compound, space group, case, method, remark, "lowest principal value of the migration dipole tensor, P_saddle − ⟨P_ground⟩ with the ground state averaged over its orientations (positive when it dilates the lattice) [eV]", intermediate principal value of the saddle-point elastic dipole tensor relative to the orientation-averaged ground state (positive = expansive) [eV], largest principal value of the saddle-point elastic dipole tensor relative to the orientationally averaged ground-state dipole tensor (positive for lattice expansion) [eV]
sinoite (Si2N2O), -, "Hf(i) migration, path: the lowest for long-range travel along one line, charge +2", DFT-PBEsol, the supercell may bias an open shell's anisotropy; not checked against measurements, -2.1, 4.2, 7.4
Nb, Im-3m, "Ti migration by the vacancy mechanism, path: the lowest for long-range travel, on Nb's site, paired with a vacancy of Nb", DFT-r2SCAN, a rival form or path lies close; an unconfirmed saddle; the same calculation in PBEsol missed its lab check, -5.9, 1.9, 2.1
bixbyite In2O3, -, "Ni(i) migration, path: the lowest for long-range travel, charge +2", DFT-HSE06, the supercell may bias an open shell's anisotropy; a loosely converged saddle; not checked against measurements, 0.6, 9.8, 11.5
cubic AlAs, -, "In(i) migration, path: the lowest for long-range travel, charge +3", DFT-PBEsol, a rival form or path lies close; not checked against measurements, -3.7, -1.7, 3.0
4H-SiC, -, "Cr(i) migration, path: the lowest for long-range travel within one plane, charge +1", DFT-PBEsol, a change of spin could lower the barrier; the supercell may bias an open shell's anisotropy; not checked against measurements, -4.7, 8.1, 29.9
CaF2, "Fm-3m, no. 225", "Sn–vacancy pair moving on the Ca sublattice, path: the lowest for long-range travel, charge 0", DFT-r2SCAN, a rival form or path lies close; not checked against measurements, 0.7, 9.9, 16.7
cubic Y2O3, Ia-3, "Ag migration by the interstitial mechanism, path: the lowest for long-range travel, charge +1", DFT-r2SCAN, a rival form or path lies close; not checked against measurements, -6.8, 4.3, 7.1
rutile GeO2, "P4_2/mnm, no. 136", "Pt(i) migration, path: the lowest for long-range travel along one line, charge +2", DFT-HSE06, not checked against measurements, -29.3, 7.6, 7.6
A-La2O3, -, "Pt(i) migration, path: the lowest for long-range travel within one plane, charge 0", DFT-HSE06, a rival form or path lies close; not checked against measurements, -6.4, -2.2, 0.8
cubic Sc2O3, Ia-3, "K migration by the interstitial mechanism, path: the lowest for long-range travel, charge +1", DFT-HSE06, a rival form or path lies close; not checked against measurements, -0.7, 6.8, 13.2
zinc-blende GaAs, F-43m, "Pd migration by the interstitial mechanism, path: the lowest for long-range travel, charge 0", DFT-PBEsol, a rival form or path lies close; an unconfirmed saddle; the same calculation in r2SCAN missed its lab check, -2.7, -1.9, -1.3